Simulation summary

At the r²SCAN level, tetragonal titanium nickel tin antimonide Ti2Ni2SnSb (I-42d) shows a vibrational free energy (50 K) of 34 meV/atom, a vibrational free energy (100 K) of 31 meV/atom, a vibrational free energy (200 K) of 16 meV/atom, a vibrational free energy (298 K) of -11 meV/atom, a vibrational free energy (600 K) of -134 meV/atom and a vibrational free energy (1000 K) of -358 meV/atom.
According to r²SCAN, Ti2GeC MAX phase has a vibrational free energy (50 K) of 61 meV/atom, a vibrational free energy (100 K) of 59 meV/atom, a vibrational free energy (200 K) of 49 meV/atom, a vibrational free energy (298 K) of 31 meV/atom, a vibrational free energy (600 K) of -60 meV/atom and a vibrational free energy (1000 K) of -238 meV/atom.
At the r²SCAN level, orthorhombic KP4N7 (Pnma) shows a vibrational free energy (50 K) of 110 meV/atom, a vibrational free energy (100 K) of 109 meV/atom, a vibrational free energy (200 K) of 104 meV/atom, a vibrational free energy (298 K) of 93 meV/atom, a vibrational free energy (600 K) of 34 meV/atom and a vibrational free energy (1000 K) of -94 meV/atom.
According to r²SCAN, orthorhombic FeAs2 (iron diarsenide) (Pnnm) has a vibrational free energy (50 K) of 42 meV/atom, a vibrational free energy (100 K) of 41 meV/atom, a vibrational free energy (200 K) of 29 meV/atom, a vibrational free energy (298 K) of 8 meV/atom, a vibrational free energy (600 K) of -100 meV/atom and a vibrational free energy (1000 K) of -300 meV/atom.